HSE06-D3(BJ)//r2SCAN+rVV10 with a CCSD(T) cluster correction gives the reaction N-H* + AlH3(NEtMe2) → N-AlH2(NEtMe2)* + H2 (first ligand exchange) on β-Si3N4(0001) with 6.0 NH2 and 6.0 NH per nm² (1.50 nm² cell) (remark: not checked against measurements) an adsorption energy E_ads of the reactant (negative = exothermic) of -0.84 eV, an energy of the separated products relative to the separated reactants of -1.17 eV and a ΔE_rxn from separated reactants to products still adsorbed on the surface of -0.92 eV. RPBE//r2SCAN+rVV10 gives the reaction MeOH → OMe* + H* (dissociative adsorption) on clean (10-10) surface of AlN (0.93 nm² simulation cell) (remark: not checked against measurements) an E_ads before reaction (negative = bound) of -0.93 eV and an E_rxn (product vs. separated reactants) of -2.39 eV. HSE06-D3(BJ)//r2SCAN+rVV10 gives the etch step (*O)3SiCl + Cl2(g) → (*O)2SiCl2 + *OCl (Cl2 breaking the Si-O back bond) on Cl-terminated α-cristobalite SiO2(101) (4.9 Cl nm⁻²) (lateral cell size: 1.63 nm²) (remark: not checked against measurements) an adsorption energy E_ads before reaction (negative = exothermic) of -0.28 eV, an energy of reaction (infinitely separated reactants to product) of 2.22 eV and an E(product) − E(separated reactants) at the best site found of 2.08 eV. ωB97M-V//r2SCAN+rVV10 gives the reaction Zr(NMe2)4 → Zr(NMe2)3* + NMe2* (dissociative adsorption) on bare monoclinic HfO2(-111) (1.31 nm² cell) (remark: not checked against measurements) an E_ads before reaction (negative = bound) of -4.21 eV and an E(product, best site found) − E(separated reactants) of -4.47 eV. rev-vdW-DF2//r2SCAN+rVV10 gives the ligand transfer F* + B(NMe2)3 → NMe2* + BF(NMe2)2, which hands NMe2 to a top Li atom (originally bonded to 5 F) on LiF (100) surface (in-plane supercell area: 1.18 nm2) (remark: not checked against measurements) an E_ads before reaction (negative = bound) of -0.43 eV and an energy of reaction from isolated reactants to desorbed products, with the surface in its most stable structure found of 2.28 eV. rev-vdW-DF2//r2SCAN+rVV10 gives the reaction O-H* + InMe3 → O-InMe2* + CH4 (first ligand exchange) on GaN(0001):OH/H2O (3:1 over the surface Ga atoms) (1.05 nm² simulation cell) (remark: not checked against measurements; other bonds change too; the polar slab has an unscreened field) an E_ads before reaction (negative = bound) of -0.72 eV, an overall reaction energy, from separated reactants to separated products of -1.87 eV, a reaction energy to the adsorbed product state, referenced to the separated reactants, before desorption of -2.03 eV and a ΔE_des of the gaseous product of 0.16 eV. HSE06-D3(BJ)//r2SCAN+rVV10 gives the reaction SiH4(g) + H* → SiH3* + H2(g) (exchange with a surface group; the molecule's Si atom gives one of its own H atoms to the leaving group, and takes the surface's) at a surface Si atom on H:3C-SiC(001) (2×1 reconstruction) (1.52 nm² simulation cell) (remark: not checked against measurements) an E_ads before reaction (negative = bound) of -0.25 eV, an overall reaction energy, from separated reactants to separated products of -0.04 eV, a reaction energy to the adsorbed product state, referenced to the separated reactants, before desorption of -0.06 eV and a ΔE_des of the gaseous product of 0.02 eV. HSE06-D3(BJ)//r2SCAN+rVV10 predicts that the reaction Si2H6(g) → SiH3* + SiH3* (dissociative adsorption; the two halves go to the two atoms of one dimer) at whichever two nearby dimer atoms give the lowest path (bare Ge and bare Ge) on adsorbate-free Ge(001)-(2×1) strained biaxially by −3.0% in the surface plane (2.41 nm² simulation cell) (remark: not checked against measurements) has an E_ads before reaction (negative = bound) of -0.73 eV and an E_rxn (product vs. separated reactants) of -2.11 eV. rev-vdW-DF2//r2SCAN+rVV10 gives the reaction Ga(C2H5)3(g) → Ga(C2H5)2* + C2H5* (dissociative adsorption; Ga(C2H5)2 goes to the Si rest atom and C2H5 to the Si adatom) at an adatom and the nearest rest atom (bare Si and bare Si) on clean Si(111)-(2×2) with adatoms (1.54 nm² simulation cell) (remark: not checked against measurements) an E_ads before reaction (negative = bound) of -1.32 eV and an E_rxn (product vs. separated reactants) of -2.58 eV. r2SCAN+rVV10 gives the reaction TaCl5 → TaCl4* + Cl* (dissociative adsorption) on uncovered Co(0001) surface (0.84 nm² simulation cell) (remark: not checked against measurements) an E_ads before reaction (negative = bound) of -3.03 eV, an E_rxn (product vs. separated reactants) of -3.33 eV and an E(product, best site found) − E(separated reactants) of -3.64 eV. RPBE//r2SCAN+rVV10 predicts that the reaction In(CH3)3(g) → In(CH3)2* + CH3* (dissociative adsorption; In(CH3)2 goes to the As atom and CH3 to the In atom) at two bonded surface atoms (bare In and bare As) on clean InAs(110) surface (1.57 nm² simulation cell) (remark: not checked against measurements) has an E_ads before reaction (negative = bound) of 0.01 eV and an E_rxn (product vs. separated reactants) of -0.17 eV. HSE06-D3(BJ)//r2SCAN+rVV10 predicts that the reaction SiH2Cl2(g) → SiHCl2* + H* (dissociative adsorption) at the two atoms of one dimer (bare Si and bare Si) on clean Si(001)-(2×1) with one subsurface As atom just below the reaction site (2.36 nm² simulation cell) (remark: not checked against measurements; its electronic state is in doubt) has an E_ads before reaction (negative = bound) of -0.69 eV. HSE06-D3(BJ)//r2SCAN+rVV10 predicts that the ligand transfer F* + SiBr4 → Br* + SiFBr3, which hands Br to a top Al atom (originally bonded to 5 F) on (01-12) surface of α-AlF3 at its pentacoordinate site (in-plane supercell area: 1.92 nm2) (remark: not checked against measurements) has an E_ads before reaction (negative = bound) of -0.66 eV and a reaction energy to the adsorbed products, referenced to the separated reactants, excluding desorption of -0.43 eV. rev-vdW-DF2//r2SCAN+rVV10 gives the etch step *AlF + *O + HCl(g) → *AlF-Cl + *O-H (HCl splitting its H-Cl bond) on fluorinated α-Al2O3(1-102), with 8.2 terminal F and 8.2 bridging F per nm² (at a site with one Al that starts bonded to O at 1.83, O at 1.85, O at 1.88, O at 1.94, O at 2.00 and F at 1.93 Å, 1.22 nm² cell) (remark: not checked against measurements; the surface is metastable, as it has a lower form) an adsorption energy E_ads before reaction (negative = exothermic) of -0.28 eV. HSE06-D3(BJ)//r2SCAN+rVV10 with a CCSD(T) cluster correction predicts that the etch step (*C)3CH + HF(g) → (*C)2CHF + *CH (HF breaking the C-C back bond) on diamond(111), with one H on each top C atom (0.88 nm² cell) (remark: not checked against measurements) has an adsorption energy E_ads before reaction (negative = exothermic) of -0.08 eV and an energy of reaction (infinitely separated reactants to product) of 5.15 eV. HSE06-D3(BJ)//r2SCAN+rVV10 gives the etch step CH3F(g) → CH3 (on 1 As) + F (on 1 Ga) (CH3F breaking its C-F bond) on bare GaAs(110) (1.35 nm² cell) (remark: not checked against measurements) an adsorption energy E_ads before reaction (negative = exothermic) of -0.39 eV and an energy of reaction (infinitely separated reactants to product) of -1.48 eV. r2SCAN+rVV10 gives the reaction InMe3 → InMe2* + Me* (dissociative adsorption) on bare InP(110) (1.47 nm² cell) (remark: not checked against measurements) an E_ads before reaction (negative = bound) of -1.42 eV, an E_rxn (product vs. separated reactants) of -1.53 eV and an E(product, best site found) − E(separated reactants) of -1.72 eV. RPBE//r2SCAN+rVV10 gives the ligand transfer O* + SOF2 → O-SOF* + F*, which hands F to a top Mo atom (originally bonded to 6 O) on bare (010) face of alpha-phase MoO3 (in-plane supercell area: 1.29 nm2) (remark: not checked against measurements; the slab may be too thin) an E_ads before reaction (negative = bound) of 0.30 eV and a product energy with respect to the separated reactants of 1.32 eV. HSE06-D3(BJ)//r2SCAN+rVV10 with a ωB97M-V cluster correction predicts that the reaction Ge2H6(g) → GeH3* + GeH3* (dissociative adsorption) at the two atoms of one dimer (bare Si and bare Si) on H-terminated Si0.75Ge0.25(001)-(2×1) apart from the reaction site (2.41 nm² simulation cell) (remark: not checked against measurements; one random arrangement of the alloy) has an E_ads before reaction (negative = bound) of -0.63 eV. ωB97M-V//r2SCAN+rVV10 gives the reaction PH2C(CH3)3(g) → PHC(CH3)3* + H* (dissociative adsorption; PHC(CH3)3 goes to the In atom and H to the Sb atom) at two bonded surface atoms (bare In and bare Sb) on clean InSb(110) (1.80 nm² cell) (remark: not checked against measurements) an E_ads before reaction (negative = bound) of -1.10 eV and an E_rxn (product vs. separated reactants) of -0.39 eV. RPBE//r2SCAN+rVV10 gives the reaction GaCl(g) + H* → GaHCl* (insertion in a surface bond) at a surface N atom on H-covered InN(000-1) surface (θ_H = 0.75 ML, cell area 1.30 nm²) (remark: not checked against measurements) an E_ads before reaction (negative = bound) of -0.83 eV and an E_rxn (product vs. separated reactants) of 0.11 eV. HSE06-D3(BJ)//r2SCAN+rVV10 predicts that the reaction PH3(g) + Cl* → PH2* + HCl(g) (exchange with a surface group; the molecule's H atom bonds to the surface group's Cl atom, and the rest of the molecule stays on the surface) at a surface Ga atom on otherwise adsorbate-free GaSb(110) surface (adjacent Sb-H group, surface supercell of 1.58 nm²) (remark: not checked against measurements) has an E_ads before reaction (negative = bound) of -1.15 eV, an overall reaction energy, from separated reactants to separated products of 0.64 eV, a reaction energy to the adsorbed product state, referenced to the separated reactants, before desorption of 0.03 eV and a ΔE_des of the gaseous product of 0.60 eV.